DFT results

Within AMSET without the carriers' screening of phonons (r2SCAN's bands fitted to HSE06's, with spin-orbit coupling), Ag₂CuTaTe₄ [P4̄2m] (temperature: 600, bands: hse06, carriers: electrons, doping: 19) is found to have an AMSET electron drift mobility at T = 600 K of 15 cm2/V·s, an AMSET-calculated n-type mobility at 600 K along the axis with the second-highest mobility of 13 cm2/V·s, a relative contribution of polar optical phonons to electron scattering in the pure crystal at 600 K of 78 %, an electron POP scattering rate at 600 K (undoped crystal) of 59.8 per ps, an electron mobility at n = 10¹⁹ cm⁻³ and 600 K (AMSET) of 10 cm2/V·s and an AMSET n-type conductivity at 600 K for n = 10¹⁹ cm⁻³ of 17 S/cm. VOF (vanadium(III) oxyfluoride) [I4/m] (temperature: 300) was studied in Boltzmann equation in r2SCAN+U (remark: without scattering by spins), where its κ_l,avg (300 K, phonon BTE, r2SCAN+U) equals 13.76 W m⁻¹ K⁻¹, its lattice thermal conductivity along the least conductive direction at 300 K (r2SCAN+U) equals 7.32 W m⁻¹ K⁻¹ and its ratio of the largest to the smallest principal lattice thermal conductivity at 300 K in r2SCAN with a Hubbard U correction equals 3.6. Within r2SCAN+DMFT at 600 K with a fixed double counting, paramagnetic, from the conductivity under 0.5 eV, Hf₂FeCo [Fm3̄m] (double counting: fixed, bands: r2scan, kelvin: 600, wavelength: 5000) is found to have a plasma energy ħω_p from σ_1(ω) below 0.5 eV in dynamical mean-field theory of 4.48 eV. Mo3AlGe3Si2 [C2] was studied in Meep, on r2SCAN, where its polarization extinction ratio (PER) of the wire grid at 365 nm equals 59.3 dB and its 365 nm transmittance as a wire-grid polarizer equals 58 %. GeSe (germanium selenide) [C2/m] was studied in optB86b-vdW, where its magnetization M equals 0.00 μB per atom. Within r²SCAN, BaAu2SnTe4 [I222] is found to have a density ρ of 6.76 g/cm3, a formation energy with respect to competing phases of 17 meV atom⁻¹ and a cohesive energy E_c of 3.29 eV/atom. Li2Ba3Te2F4 [I4/mmm] (wavelength: 193) was studied in HSE06 with independent particles, where its HSE06 absorption coefficient at 193 nm equals 97.24 per μm, its electronic dielectric constant ε_∞ (HSE06, IPA) equals 3.90 and its Abbe number from the HSE06 band structure equals 16.3. Within r2SCAN+rVV10, the (11-23) surface of AgBi3 [R-3m] (remark: perhaps lowered by a distortion) is found to have a surface formation energy of 0.57 J m-2. Experiment gives ZrSi2 (Cmcm) a work function of 3.95 eV. The (111) facet of ZrSi₂ (zirconium disilicide) [P4₂/nmc] was studied in r²SCAN, where its work function φ equals 4.06 eV. Within GGA-PBEsol, Nb₂Ge [I4/mcm] is found to have a logarithmic average phonon frequency ω_log of 17.2 meV, a defect-free London length λ_L of 75 nm, a coherence length ξ of the defect-free superconductor of 70 nm, a Fermi-surface variation of the superconducting energy gap Δ of 75 % and an electron–phonon coupling constant times mean square phonon energy of 239 meV². Be₄Pd₂Se₅S [P4̄m2] (start: HSE06) was studied in G₀W₀@HSE06, where its minimum direct energy gap E_g from HSE06-based G₀W₀ equals 1.97 eV and its excess of the smallest direct quasiparticle bandgap over the fundamental one in one-shot GW from HSE06 equals 0.00 eV. Within HSE, Li₃Sc₄Ni₄Zn₃Sb₇ [R3] is found to have a computed bandgap of 0.09 eV. Within r²SCAN, the (111) facet of TaW₂Si₆ [C222] is found to have a surface formation energy of 2.10 J m-2. Within r²SCAN, GaAl₃Se₆ [P6] is found to have an average volume per atom of 50.9 Å3/atom. Within r²SCAN, Sr₃PbHf₄Ge₄O₂₀ [P2] is found to have a formation energy per atom of -2.88 eV/atom. Within HSE, Y7O6F9 [Pc] is found to have a computed bandgap of 6.54 eV.